{"formula": "O₉Si₄Sr", "sg": "P-6c2, no. 188", "xc": "GW (G0W0 from PBEsol)", "theoretical direct band gap [eV]": 7.271}